Computed values

Task: estimate the DFT (PBEsol) result for the point defect Zn_Ni in BiNiF₆ (space group R3̄) (1 of 4 replaced).
Answer: substitution energy -1.44 eV

Q: What does TM give for the point defect Bi_Sn (site 1 of 2) in Sn₆AsTe₃S₂ (space group C2/m) (1 of 18 replaced) (remark: doubtful: it includes the strain energy of another functional's geometry)?
A: The substitution energy is 0.17 eV.

Q: What does r2SCAN+rVV10 give for the point defect Cl_S (site 1 of 3) in HfSnS₃Te (space group P3m1) (1 of 12 replaced)?
A: The substitution energy is 0.22 eV.

Q: What does PET-OMAD-S (machine-learned potential) give for the point defect Na_Sr in SrLa₂Ag (space group P4mm) (1 of 8 replaced) (remark: doubtful: it relaxed to a cell whose proportions differ from the given one's by over 8%)?
A: The substitution energy is 0.39 eV.

Q: What does DFT (PBEsol) give for the point defect Mo_Zr in HfZrN₂ (space group P6̄m2) (1 of 9 replaced)?
A: The substitution energy is 3.02 eV.

Task: estimate the r2SCAN+rVV10 result for the point defect Sb_Te (site 1 of 3) in a sheet of W₂SeTe₃ (1 of 18 replaced) (remark: doubtful: it includes the strain energy of another functional's geometry).
Answer: substitution energy 1.44 eV

Q: What does DFT-LDA give for the point defect C_Ge in ilmenite-type MgGeO₃ (space group R3̄) (1 of 8 replaced) (remark: doubtful: it includes the strain energy of another functional's geometry)?
A: The substitution energy is 3.78 eV.

Q: What does SevenNet-0 (machine-learned potential) give for the point defect S_N (site 2 of 2) in Hf₈CN₄ (space group R3̄m) (1 of 8 replaced)?
A: The substitution energy is 1.80 eV.

Task: estimate the HSE06 hybrid DFT result for the point defect Te_As (site 3 of 4) in InGa₃As₄ (space group Pm) (1 of 16 replaced) (remark: doubtful).
Answer: substitution energy 1.11 eV

Task: estimate the HSE06 hybrid DFT result for the point defect Ti_Hf (next to 6 N) in Hf₂Nb₂CN₃ (space group P4/mmm) (1 of 8 replaced).
Answer: substitution energy 0.09 eV

Q: What does BLYP give for Pt substituting for Pd in TaPdCu4 (space group F-43m) (1 in 4) (remark: doubtful: it includes the strain energy of another functional's geometry)?
A: The substitution energy is -0.47 eV.

Task: estimate the HSE06 hybrid DFT result for Bi substituting for Si (site 2 of 2) in CaZrIr4Si4 (space group P4/mmm) (1 in 16) (remark: doubtful: it includes the strain energy of another functional's geometry).
Answer: substitution energy 3.01 eV